When an ordered monolayer of the carboxylic acid C13H23F3O2 (R-COOH → RCOO* + ½ H2, R = 12,12,12-trifluorododecyl) on clean Cu(111) single-crystal surface is calculated with r2SCAN+rVV10 on rev-vdW-DF2 geometries (remark: this kind of calculation missed its lab check), the energetically most favorable coverage on a per-molecule basis (out of 3.04, 3.64 and 4.55) is 4.55 molecules/nm².
When an ordered monolayer of the alcohol C8H18O (R-OH → RO* + H*, R = octyl, H* on a surface anion) on bare monoclinic HfO2(-111) is calculated with rev-vdW-DF2 (remark: this kind of calculation missed its lab check; at one density or more, protons moved, so the layer isn't quite the equation's product), the optimal packing density in terms of energy per molecule, comparing 2.29 and 4.58 is 2.29 molecules/nm².
When an ordered monolayer of the thiol C8H18S (R-SH → RS* + ½ H2, R = octyl) on clean Ir(111) single-crystal surface is calculated with rev-vdW-DF2 (remark: this kind of calculation missed its lab check), the energetically most favorable coverage on a per-molecule basis (out of 3.93, 4.49 and 5.24) is 3.93 molecules/nm².
We ran optB88-vdW on rev-vdW-DF2 geometries on an ordered monolayer of the alcohol C10H5F17O (R-OH → RO* + H*, R = 1H,1H,2H,2H-perfluorodecyl, H* on a surface anion) on bare (001) surface of the monoclinic polymorph of WO<sub>3</sub> (remark: this kind of calculation missed its lab check; at one density or more, protons moved, so the layer isn't quite the equation's product) and found that its optimal packing density in terms of energy per molecule, comparing 1.84 and 3.69 is 3.69 molecules/nm².
When an ordered monolayer of the phosphonic acid C12H27O3P (R-PO(OH)2 → RPO3H* + H*, R = dodecyl, H* on a surface anion) on bare (-111) surface of the monoclinic polymorph of ZrO<sub>2</sub> is calculated with r2SCAN+rVV10 on rev-vdW-DF2 geometries (remark: this kind of calculation missed its lab check; at one density or more, a proton has passed between the heads, so the equation gives their average form; at one density or more, protons moved, so the layer isn't quite the equation's product), the optimal packing density in terms of energy per molecule, comparing 2.25 and 4.51 is 2.25 molecules/nm².
When an ordered monolayer of the phosphonic acid C12H24F3O3P (R-PO(OH)2 → RPO3H* + ½ H2, R = 12,12,12-trifluorododecyl) on clean Ru(0001) single-crystal surface is calculated with r2SCAN+rVV10 on rev-vdW-DF2 geometries (remark: this kind of calculation missed its lab check), the energetically most favorable coverage on a per-molecule basis (out of 3.17, 3.97 and 4.54) is 4.54 molecules/nm².
When an ordered monolayer of the thiol C2H6S (R-SH → RS* + ½ H2, R = ethyl) on clean Ni(111) single-crystal surface is calculated with rev-vdW-DF2 (remark: this kind of calculation missed its lab check), the energetically most favorable coverage on a per-molecule basis (out of 3.85, 4.81 and 5.5) is 3.85 molecules/nm².
We ran r2SCAN+rVV10 on rev-vdW-DF2 geometries on an ordered monolayer of the thiol C18H38S (R-SH → RS* + ½ H2, R = octadecyl) on bare (100) surface of TiN (remark: this kind of calculation missed its lab check) and found that its energetically most favorable coverage on a per-molecule basis (out of 3.2, 3.74 and 4.48) is 4.48 molecules/nm².
When an ordered monolayer of the thiol C12H10S (R-SH → RS* + ½ H2, R = biphenyl-4-yl) on clean Au(111) single-crystal surface is calculated with optB88-vdW on rev-vdW-DF2 geometries (remark: this kind of calculation missed its lab check; without the metal adatoms that real thiolates bind; without the herringbone reconstruction), the energetically most favorable coverage on a per-molecule basis (out of 3.43, 3.92 and 4.58) is 3.43 molecules/nm².
We ran r2SCAN+rVV10 on rev-vdW-DF2 geometries on an ordered monolayer of the sulfonic acid C4H10O3S (R-SO3H → RSO3* + H*, R = butyl, H* on a surface anion) on TiO<sub>2</sub>(101) (anatase, clean surface) (remark: this kind of calculation missed its lab check) and found that its energetically most favorable coverage on a per-molecule basis (out of 2.58, 3.45 and 5.17) is 2.58 molecules/nm².
When an ordered monolayer of the sulfonic acid C4H10O3S (R-SO3H → RSO3* + H*, R = butyl, H* on a surface anion) on bare Cu2O(111) is calculated with optB88-vdW on rev-vdW-DF2 geometries (remark: this kind of calculation missed its lab check; a non-stoichiometric surface may be more stable; at one density or more, not every molecule is bonded to the surface; at one density or more, protons moved, so the layer isn't quite the equation's product; at one density or more, includes a rearrangement of the surface), the optimal packing density in terms of energy per molecule, comparing 3.23 and 4.84 is 3.23 molecules/nm².
When an ordered monolayer of the silanetriol C2H8O3Si (O-H* + R-Si(OH)3 → O-Si(OH)2R* + H2O, R = ethyl) on (0001) surface of β-Si<sub>3</sub>N<sub>4</sub> with OH and NH coverages of 6.0 and 6.0 nm⁻² is calculated with BEEF-vdW on rev-vdW-DF2 geometries (remark: this kind of calculation missed its lab check; the silanes aren't cross-linked), the optimal packing density in terms of energy per molecule, comparing 2 and 4 is 2.00 molecules/nm².
When an ordered monolayer of the carboxylic acid C11H5F17O2 (R-COOH → RCOO* + ½ H2, R = 1H,1H,2H,2H-perfluorodecyl) on clean Mo(110) single-crystal surface is calculated with BEEF-vdW on rev-vdW-DF2 geometries (remark: this kind of calculation missed its lab check; at one density or more, a carboxylate has bent over, and binds through its carbon too), the energetically most favorable coverage on a per-molecule basis (out of 2.38, 2.86 and 3.58) is 2.38 molecules/nm².
We ran optB88-vdW on rev-vdW-DF2 geometries on an ordered monolayer of the thiol C12H23F3S (R-SH → RS* + ½ H2, R = 12,12,12-trifluorododecyl) on clean W(110) single-crystal surface (remark: this kind of calculation missed its lab check) and found that its energetically most favorable coverage on a per-molecule basis (out of 3.54, 4.04 and 4.72) is 4.72 molecules/nm².
We ran optB88-vdW on rev-vdW-DF2 geometries on an ordered monolayer of the carboxylic acid C5H10O2 (R-COOH → RCOO* + H*, R = butyl, H* on a surface anion) on Al<sub>2</sub>O<sub>3</sub>(0001) (α phase, clean surface) (remark: this kind of calculation missed its lab check; at one density or more, a surface atom has sunk, which raises the work function, and another form may be as low) and found that its energetically most favorable coverage on a per-molecule basis (out of 2.56, 3.41 and 5.11) is 2.56 molecules/nm².
We ran r2SCAN+rVV10 on rev-vdW-DF2 geometries on an ordered monolayer of the phosphonic acid C4H11O3P (R-PO(OH)2 → RPO3H* + ½ H2, R = butyl) on bare Ag(111) (remark: this kind of calculation missed its lab check) and found that its energetically most favorable coverage on a per-molecule basis (out of 3.47, 3.97 and 4.63) is 3.97 molecules/nm².